Crystal & Space group & Case & Method & Result \\
\hline
YVSi2S2 & No. 99 & - & r2SCAN & DOS within ~0.4 eV of E_F 0.317 states/eV per atom; spin polarisation near the Fermi level 33.36 %; highest spin moment of any atom 1.310 μ_B \\
Hf2ZrS5Te & No. 156 & V_Te^×, simulation box of 36 atoms & LDA & DOS within ~0.4 eV of E_F 0.259 states/eV per atom \\